r2SCAN meta-GGA predicts that Li4CdGe2S7 in Cc has a distance to the next valence band of 0.01 eV. r2SCAN meta-GGA gives monoclinic LuAM an electron density of states mass of 0.42 m_e, an effective density of conduction states at 300 K of 6.9e+18 per cm³, a distance to the next conduction band of 1.11 eV, a hole mass of 11 m_e, a hole density of states mass of 14 m_e and an effective density of valence states at 300 K of 1.3e+21 per cm³. r2SCAN+rVV10 gives SnRbBrCl2 in No. 11 a field gradient Vzz (Br) of 25.3 ×10²¹ V/m², a field gradient's asymmetry (Br) of 0.15, a quadrupole coupling size (Br) of 189 MHz, a highest NQR line (Br) of 94.8 MHz, a field gradient Vzz (Cl) of 12.1 ×10²¹ V/m² and a field gradient's asymmetry (Cl) of 0.05. r2SCAN+rVV10 predicts that C17H12ClNO5 in No. 2 has an energy above hull of 265 meV/atom, a cohesive energy of 5.25 eV/atom and a density of 1.59 g/cm³. r2SCAN meta-GGA gives TaScP in No. 62 a states at the Fermi level per eV per atom of its element (Sc 3d) of 0.51, a states at the Fermi level per eV per atom of its element (Ta 5d) of 0.49 and a states at the Fermi level per eV per atom of its element (P 3p) of 0.048. r2SCAN+rVV10 gives NaLiPb2Cl6 in R3 an electron effective mass of 1.90 electron masses. r2SCAN meta-GGA gives Sc5Au4In in P4/mmm a plasma frequency of 4.61 eV, a rms Fermi velocity of 5.01 ×10⁵ m/s, a resistivity times mean free path of 12.4 ×10⁻¹⁶ Ω m², a lowest plasma frequency of 4.10 eV, a highest plasma frequency of 4.85 eV and a resistivity times mean free path along best axis of 11.5 ×10⁻¹⁶ Ω m². r2SCAN+rVV10 predicts that PdBaSe2 in No. 63 has an elastic constant (C11) of 75.8 GPa, an elastic constant (C12) of 30.5 GPa, an elastic constant (C13) of 24.3 GPa, an elastic constant (C22) of 78.8 GPa, an elastic constant (C23) of 24.0 GPa and an elastic constant (C33) of 71.7 GPa. r2SCAN meta-GGA gives Au3Pd7Sc2 in No. 69 a width of hyperbolic range of 0.00 eV and a mean interband ε2 from 800 to 2500 nm of 34. r2SCAN meta-GGA predicts that FeVTi in No. 63 has a nearest neighbours (Ti–Fe) of 2.53 Å and a nearest neighbours (V–Fe) of 2.55 Å. r2SCAN meta-GGA gives Zn2Au6Ag in No. 12 a reflectance (450 nm) of 50 %, a reflectance (550 nm) of 76 %, a reflectance (633 nm) of 88 % and a reflectance (650 nm) of 89 %. r2SCAN meta-GGA gives La2Ge in No. 62 a site moments (Ge) of -0.03 μB. r2SCAN+rVV10 predicts that TaSe2S in No. 63 has a field gradient Vzz (Ta) of 13.3 ×10²¹ V/m², a field gradient's asymmetry (Ta) of 0.02, a quadrupole coupling size (Ta) of 1021 MHz, a highest NQR line (Ta) of 219 MHz, a field gradient Vzz (Se) of 14.1 ×10²¹ V/m² and a field gradient's asymmetry (Se) of 0.94. r2SCAN meta-GGA predicts that ZnAuCuNb in No. 99 has a wavelength (dip in reflectance) of 440 nm and a reflectance (dip in reflectance) of 46 %. r2SCAN+rVV10 shifted to the HSE06 gap gives C3H3F3N4 in No. 14 a refractive index at long wavelengths of 1.60, an electronic permittivity of 2.56, a refractive index at 589 nm of 1.62, a birefringence at long wavelengths of 0.239, a birefringence at 589 nm of 0.256 and a Abbe number of 43. r2SCAN+rVV10 predicts that C11H14ClN3O in No. 4 has a mean Bader charge (C) of 0.22 e, a mean Bader charge (H) of 0.24 e, a mean Bader charge (O) of -1.26 e, a mean Bader charge (N) of -1.27 e and a mean Bader charge (Cl) of -0.78 e.